According to r²SCAN+rVV10, a polar Pca2_1 HfO2(001) slab between the (110) faces of two tungsten electrodes shorted together (8 cation planes thick, bcc W strained to fit the film, abrupt single-domain model, polarization counted from cubic fluorite, with 1/2 H added for each outermost cation at its top interface, polarized away from the top interface) (remark: the same calculation in HSE06 missed its lab check) has an electron injection barrier at the electrode from which the polarization points away of 2.03 eV, a Schottky barrier for electrons Φ_Bn (P toward the contact) of 2.35 eV, a hole injection barrier at the electrode from which the polarization points away of 2.94 eV and an E_F − E_V at the interface that the polarisation points towards of 2.63 eV.

According to HSE, interstitial H near the interface of Al2SiO5 on GaN(0001) (2.4 Å into the GaN from interface 2, the N face, (000-1), of GaN against Al2SiO5, bonded to 1 Ga + 1 N at charge +1, bonded to 2 Ga at charge -1) (remark: one site in one model; shallow levels aren't counted) has a sole stable charge state within the GaN band gap of 1 e.

At the optB88-vdW//rev-vdW-DF2 level, the reaction SiO* → O* + Si* on Si-terminated Mo3Si(110) precovered with 11.8 O per nm² (1.35 nm² cell) (remark: the same calculation in rev-vdW-DF2 missed its lab check on clean surfaces' barriers; the layer has a lower arrangement that the search missed; the barrier may be too high, as the path starts above the reactants' lowest state; the saddle has no imaginary mode on a rigid slab; the surface itself rearranges; the layer rearranges into a higher form than its reference, and a lower one may exist; any barrier to entering the layer is left out) shows a transition-state energy referenced to the vapour-phase reactant of -0.75 eV.

At the r²SCAN+rVV10 level, the reaction Sn* + 4 F* + 4 HCOOH(g) → Sn vacancy + Sn(HCOO)4(g) + 4 HF(g) at a top Sn atom (originally bonded to 6 F) on SnF4(001) (1.65 nm² cell) (remark: this method missed its lab check on which materials etch) shows an overall reaction energy per removed atom of 4.00 eV.

At the TASK on r²SCAN geometries level, heavily mercury-doped InAs (F-43m, 1.1×10²¹ dopant atoms/cm³ on 6.25% of the indium sites) (periodic array of neutral dopants, at the undoped r2SCAN+rVV10 lattice, no spin-orbit coupling) (remark: not checked against measurements) shows a number of mobile holes per impurity atom of 1.

According to r²SCAN, Cl solute at the Σ5 (210)[001] STGB in bcc W (substituting for W, 1.11 solute atoms per nm²) has a d_min(Cl-W) of 2.44 Å, a net Bader charge of the Cl solute atom of -0.90 e and a grain boundary expansion relative to the clean boundary, measured along the boundary normal of -0.01 Å.

According to HSE, an O vacancy with added H near the interface of orthorhombic Hf0.5Zr0.5O2(100) on amorphous SiO2 (3.0 Å into the orthorhombic Hf0.5Zr0.5O2 from interface 1) (remark: one site in one model) has an integrated spin density in charge state -1 of 0.00 Bohr magnetons, a nearest-neighbour distance of the H atom (H–Zr), q = -1 of 1.896 Å and a q_IAO(H), charge state -1 of -0.23 e.

At the transition-state theory on ωB97M-V//r²SCAN+rVV10 level, the ligand transfer Cl* + Zn(C2H5)2 → C2H5* + ZnCl(C2H5), which hands C2H5 to a top La atom (originally bonded to 8 Cl) on (10-10) surface of LaCl3 (1.96 nm² cell) (remark: r2SCAN+rVV10 missed its lab check on barriers; a lower path may exist; the products lie above the transition state) shows a log10 of the gas-surface reaction rate per open site in s⁻¹ at 1 Torr and 150 °C, gas phase as the initial state of -6.2, a log10 of the gas-surface reaction rate per open site in s⁻¹ at 1 Torr and 250 °C, gas phase as the initial state of -4.8, a log10 of the gas-surface reaction rate per open site in s⁻¹ at 1 Torr and 350 °C, gas phase as the initial state of -3.9, a lg(k/s⁻¹) at 150 °C, reactant already adsorbed of -4.5, a lg(k/s⁻¹) at 250 °C, reactant already adsorbed of -1.1 and a lg(k/s⁻¹) at 350 °C, reactant already adsorbed of 1.2.

At the r²SCAN with half a core hole level, an O atom (neighbours Ga at 1.87 Å (which has 5 O), In at 2.17 Å (6 O), In at 2.28 Å (6 O), In at 2.41 Å (6 O)) in amorphous indium-gallium oxide (2:1 In:Ga) (defect-free, quenched sample 8, 1 eV broadening, energy scale calibrated to ZnO's measured peak) (remark: not checked against measurements; a learned potential made the glass) shows an absolute height of the 1st of 2 peaks in the oxygen K-edge absorption spectrum of 1.54 Mb and a peak absorption cross section at the oxygen K edge (2nd peak out of 2) of 0.94 Mb.

According to HISS, Rh replacing Sn (Rh(Sn)) in tetragonal rutile stannic oxide (net spin 2 μB at charge +1 and 1 μB at charge 0) (remark: such values missed their lab check) has a structural relaxation energy of the q = +1 state from the atomic positions of the q = 0 state of 0.70 eV, a Huang–Rhys factor S for relaxation in charge state +1 from the geometry of charge state 0 of 12, an effective vibrational quantum ħΩ at charge +1 along the generalized coordinate Q between charge states +1 and 0 of 50 meV, a structural relaxation energy of the q = 0 state from the atomic positions of the q = +1 state of 0.72 eV, a Huang–Rhys factor S for relaxation in charge state 0 from the geometry of charge state +1 of 12 and an effective vibrational quantum ħΩ at charge 0 along the generalized coordinate Q between charge states +1 and 0 of 51 meV.

According to LAK ΔSCF on r²SCAN geometries, an O atom (neighbours Ga at 1.82 Å (which has 4 O), Ga at 1.88 Å (4 O), In at 2.11 Å (5 O)) in amorphous In-Ga-Zn oxide (In:Ga:Zn = 1:3:2) (defect-free, quenched sample 6) (remark: not checked against measurements; a learned potential made the glass) has an E_B(O 1s) − ⟨E_B(O 1s, defect-free film)⟩ of 0.18 eV.

According to HSE, an O vacancy with added F near the interface of nitrided SiO2 on the polar faces of 4H-SiC (0.9 Å into the amorphous SiO2 from interface 1, the Si face, (0001), of 4H-SiC against nitrided SiO2) (remark: one site in one model; not checked against measurements) has a reaction energy ΔE for passivation with F2 molecules as the atom reservoir (ΔE < 0 if exothermic, E_F at midgap in 4H-SiC) of -4.35 eV and a reaction energy of passivation by HF with 1/2 H2 released (negative if exothermic), E_F at mid-gap of 4H-SiC of -1.44 eV.

According to r²SCAN+rVV10, the band of the C-H stretch of CH3 bonded to C (the higher in wavenumber of 2 such; one mode per cell) at the reacting site after the step ZnEt2 → ZnEt* + Et* on bare Mo(110) (1.1 nm² cell) (remark: the product may have lower forms) has a ⟨d⟩ of the stretching bonds of 1.092 Å and a Cartesian harmonic force constant k coupling the two atoms along their bond of 30.5 eV/Å².

At the PBEsol on HSE06 geometries level, a Zn–Zr defect pair (Zn(Al)–Zr(Al)) in α-aluminium oxide (charge -1, spin 1/2, about C1 symmetry, nucleus: Al with 6 O at 1.85 to 2.01 Å, 3.52 Å from the atom with the most spin) shows an e²qQ/h of ²⁷Al of -5.56 MHz and a spin density integrated over the atom's Voronoi cell of 0.005 electrons.

At the r²SCAN+rVV10 level, the etch step COF2(g) → COF (on 1 Ni and 1 O) + F (on 2 Ni), with the surface's Ni-O parted (COF2 breaking its C-F bond) on clean (100) surface of NiO (1.38 nm² cell) (remark: no Hubbard U; the path starts from an adduct; the saddle covers only a later part of the step; the saddle covers only part of the step; the saddle may be that of another motion) shows a ZPVE correction to the activation barrier from the adsorbed state of 0.00 eV.

At the ωB97X-D3(BJ) level, a ligand-transfer intermediate in the gas-phase reaction RuF5 + SiH2I2 → RuF4I + SiH2FI (quartet, whose only reacting bonds are the old Ru-F and the new Si-F) shows a Ru-F bond length (bond that breaks during the reaction) of 2.32 Å, a Ru-F Mayer bond order (bond broken by the reaction) of 0.17, a Si-I bond length (bond that breaks during the reaction) of 3.88 Å, a Si-I Mayer bond order (bond broken by the reaction) of 0.05, a d(Ru–I) for the bond formed by the reaction of 4.27 Å and a Mayer bond order of the Ru–I bond formed in the reaction of 0.00.

According to HSE06 ΔSCF, an N atom (bonded to 3 Ga at 1.84 Å; 2.3 Å from the defect's centre; 6.4 Å into the GaN from the interface at the N face (000-1) of GaN) at a Ga vacancy (charge -3; 4.2 Å into the GaN from the interface at the N face (000-1) of GaN) in a stack of Al2O3 on GaN(0001) (remark: atoms' shifts narrowly missed their lab check; one small model of the interface; the glass has partly ordered) has a N 1s XPS peak shift towards higher binding energy from the mean peak position inside defect-free GaN of -2.49 eV.

At the r²SCAN level, Bi on Si's site next to interstitial F in diamond cubic Si (Fd-3m) (in its lowest form at each charge) shows a P_min (q = 0), lowest principal value of the elastic dipole tensor P_ij (P > 0 for expansion) of 14.1 eV, an intermediate principal elastic dipole component, charge 0 (sign convention: positive = expansive) of 14.1 eV and a maximum eigenvalue of the elastic dipole tensor P_ij for q = 0 (positive = expansive) of 14.4 eV.

At the ωB97M-V/SMD//B3LYP-D4 level, the aqueous oxidation of the Si-Si bond of SiH2(OH)-SiH3 (a silicon cluster model) by H2O2 with F⁻ (3 further explicit waters, etchant at 1 mol/L, its parts already together, multistep oxidation) (remark: this method missed its lab check) shows a Gibbs free energy barrier at 25 °C (largest rise from the reactants or any preceding minimum) of 62.0 kJ/mol and a log₁₀(k_TST/s⁻¹) per bond (25 °C, [preassociated etchant] = 1 M) of 1.9.

According to PBE0-D3(BJ)/SMD//B3LYP-D4, Si–N bond cleavage in the silicon oxynitride cluster model Si(OSiH3)(NH2)2-NHSiH3 by H2PO4⁻ in aqueous solution (3 further explicit waters, etchant at 1 mol/L, associative path) (remark: this method missed its lab check) has a Gibbs free energy of the reactant complex relative to the separated reactants at 25 °C of 5.8 kJ/mol, an activation free energy from the separated reactants to the first transition state (Si–O bond formation) at 25 °C of 28.3 kJ/mol, a G_rel of the 1st intermediate (adduct, T = 25 °C, referenced to separated reactants) of -25.7 kJ/mol, a TS2 free energy referenced to the free reactants (H-transfer step, T = 25 °C) of -3.8 kJ/mol, a Gibbs free energy change from the separated reactants to the second intermediate, an adduct, at 25 °C of -12.0 kJ/mol and a Gibbs energy ΔG of the Si–N bond-breaking transition state TS3 at 25 °C referenced to infinitely separated reactants of 8.9 kJ/mol.

At the r²SCAN level, wurtzite Zn0.67Mg0.33O:Sc with 12.5% cation-site substitution and 6.25% of cation sites vacant for charge compensation (stress-free, one quasi-random Zn23Mg16Sc6O48 cell, single domain) (remark: not checked against measurements) shows an elastic stiffness coefficient c11 (Voigt notation) of 168 GPa, an elastic stiffness coefficient c12 (Voigt notation) of 104 GPa, an elastic stiffness coefficient c13 (Voigt notation) of 87 GPa, an elastic stiffness coefficient c33 (Voigt notation) of 96 GPa and an elastic stiffness coefficient c44 (Voigt notation) of 46 GPa.

At the r²SCAN+rVV10 level, wurtzite AlN co-doped with Zn (8.33% of cation sites) and Ti (8.33% of cation sites) ((0001) film at 0% biaxial strain, one quasi-random Al40Zn4Ti4N48 cell, uniform polarization reversal through the layered hexagonal structure) shows an average displacement of the anions with respect to the cations of 1.159 Å and an effective charge of an anion over its travel of -2.99 e.

At the HSE06 on r²SCAN geometries level, an O atom (bonded to 2 Ga and 1 Zn; 2.94 Å from the defect) at interstitial H (charge +1; as a hydroxyl; nearest metals Zn at 2.3 Å, Ga at 2.6 Å, Ga at 2.6 Å, Zn at 2.6 Å and Zn at 2.7 Å) in amorphous gallium-zinc oxide (1:1 Ga:Zn) (remark: such values missed their lab check; a learned potential made the glass) shows a nuclear quadrupole coupling constant C_Q of ¹⁷O of 5.81 MHz.

At the HSE level, Ru replacing Al (Ru(Al)) in wurtzite aluminum nitride (P6_3mc, #186) (charge 0, spin 1/2, about C1 symmetry, nucleus: N with 3 Al at 1.84 to 1.88 Å and 1 Ru at 2.02 Å, 2.02 Å from the atom with the most spin, the higher in isotropic coupling's size of 2 such) shows a ¹⁴N HFC principal value A_ii (lowest in magnitude) of 4.66 MHz, an intermediate-magnitude principal value of the ¹⁴N hyperfine tensor of 6.13 MHz, a principal ¹⁴N hyperfine coupling constant of largest magnitude of 18.9 MHz and a core spin-polarisation contribution to the ¹⁴N Fermi contact term of -2.73 MHz.

At the HSE06-D3(BJ)//r²SCAN+rVV10 level, the reaction Al* + 3 F* + 3 H2(g) → Al vacancy + AlH3(g) + 3 HF(g) at a top Al atom (originally bonded to 6 F) on sixfold-coordinated site on the α-AlF3 (01-12) surface (1.92 nm² cell) (remark: r2SCAN+rVV10 missed its lab check on which materials etch) shows an overall reaction energy per removed atom of 10.12 eV.

According to LAK on r²SCAN geometries, Mg-doped GaSb (F-43m, 5.5×10²⁰ cm⁻³, 3.12% of Ga sites substituted) (periodic array of neutral dopants, at the undoped r2SCAN+rVV10 lattice, no spin-orbit coupling) (remark: not checked against measurements) has a doping-induced valence band edge shift (aligned at the host cores) of 0.057 eV, a remaining spectral weight at the top of the valence band of 98 %, a VBM weight on Mg of 0.3 %, a shift of the conduction band minimum on doping, referenced to the host atomic cores of 0.068 eV, a spectral weight retained by the conduction band edge of 92 % and a projection of the CBM state onto Mg of 0.1 %.

According to harmonic transition-state theory on RPBE//rev-vdW-DF2, the reaction SiCl4* → SiCl3* + Cl* on Si-terminated tetragonal MoSi2(112) precovered with 1.8 C6H6 per nm² (1.65 nm² cell) (remark: may be too fast, as any rise to the separated fragments isn't counted) has a log10 of the reactive sticking coefficient at 300 °C, neglecting site blocking by the layer of -15.9.

According to r²SCAN on HSE06 geometries, Mg on Hf's site next to Nb on Hf's site in monoclinic HfO2 (P21/c) (charge -2, spin 1/2, about C1 symmetry, nucleus: Hf with 7 O at 2.06 to 2.27 Å, 3.28 Å from the atom with the most spin) has a spin density integrated over the atom's Voronoi cell of 0.000 electrons.

According to RPBE on r²SCAN geometries, one impact of a neutral 25 eV Br atom on rearranged form of bare β-Si3N4(0001) (incident along the normal, on a line that passes 1.78 Å from N 0.8 Å below the top and 0.46 Å from Si 1.9 Å below the top, slab at 0 K) (remark: not checked against measurements; a longer run might end differently; one trajectory, not a mean) has a ΔE_final of the relaxed Br-holding slab and everything that left it, at rest, relative to the untouched slab plus free Br of -1.57 eV.

At the BEEF-vdW on rev-vdW-DF2 geometries level, an ordered monolayer of the phosphonic acid C11H25O4P (R-PO(OH)2 → RPO3H* + ½ H2, R = 11-hydroxyundecyl) on bare (100) surface of TiN (4.48 molecules per nm², 2 per cell) (remark: not checked against measurements) shows a SAM formation energy per molecule vs the unfunctionalized surface and gas-phase precursor (negative if exothermic) of -3.37 eV and a work function of the bare surface of 3.14 eV.

According to LAK on r²SCAN geometries, an In atom (bonded to 6 O; 3.61 Å from the defect) at an O vacancy holding one H (charge +1; as H on metal; the missing O was bonded to 3 In and 1 Zn; nearest metals In at 2.1 Å, Zn at 2.4 Å, In at 2.6 Å, In at 2.7 Å and In at 3.0 Å) in amorphous indium-zinc oxide (2:1 In:Zn) (remark: such values missed their lab check, which had only other elements; a learned potential made the glass; includes a lasting rearrangement of the glass) has a ¹¹⁵In quadrupolar coupling constant C_Q of -181 MHz.

According to RPBE, Ag diffusion along the coincidence interface of Cu(111) with N-terminated TiN(111) (matched at 4:3 surface cells, rotated by 30°, TiN strained by -2.4% and -2.4%) (remark: the same calculation in r2SCAN missed its lab check; an idealized interface) has a relative stability of substitutional Ag (energy above the lowest-energy Ag state there) of 0.00 eV and an energy of the Ag_Cu–v_Cu pair above the most favourable Ag configuration there of 0.05 eV.